First-principles data

α-nickel molybdate [C2/m], Mo-site Mg (MgMo) (site 1 of 2), 1 in every 4 substituted
functional: r2SCAN
total spin moment per cell: 6 Bohr magnetons
maximum atom-resolved spin moment: 1.629 Bohr magnetons

BiScSr2O6(11-20) surface [R-3], 5.8 Å thick
functional: vdW-DF
conduction band minimum below the vacuum level: 3.58 eV

Al5In3P6As2 [Pm]
functional: RS-DDH
theoretical max. energy gap near EF: 2.038 eV
theoretical HOMO-LUMO gap: 2.038 eV

Hg2CdSeTe2(100) surface [Imm2], 9.0 Å thick
functional: r2SCAN
ionization potential (IP): 5.33 eV

KPbP [P63mc], (11-20) surface, 6.2 Å film
functional: PBEsol
conduction band minimum below the vacuum level: 3.00 eV

V2Pt2S3Se5 [Cm], P substituting for S (site 2 of 3), 1 in 6
functional: PET-OMat-S+D3(BJ) (machine-learned potential)
substitutional energy: 0.73 eV

Al3Pd [P21/m]
functional: PBEsol
DOS within ~0.4 eV of EF: 0.280 states/eV per atom

ordered Mg1.5Zn1.5Ga [Cmcm]
functional: PBEsol
volume: 17.8 A^3/atom

GaIn3N2As2(010) surface [Cm], 5.7 Å thick
functional: HSE06
theoretical direct gap Eg,dir: 1.449 eV

FeScBa2O6 [Fm-3m], neutral O interstitial (O(i)), pure-element reservoirs, 40-atom supercell
functional: r2SCAN+rVV10
remark: not the ground state
formation energy E_f: 1.95 eV

ZnIn2SnAs4 [I-42m], Au substituting for Zn, 1 in 4
functional: LDA
theoretical HOMO-LUMO gap: 0.000 eV

BaSrAl4Ge4 [Cmmm]
functional: PBEsol
D_calc: 4.693 g/cm³
mean nearest-neighbour distance: 2.756 angstrom
cell length a: 5.999 angstrom
lattice constant b: 12.29 angstrom
cell parameter along the c axis: 5.982 angstrom
average distance from Ba to its 16 nearest neighbors: 3.553 angstrom